KNaCl2 in #123 by r2SCAN+rVV10 (remark: without LO-TO splitting) → top optical phonon 220 cm⁻¹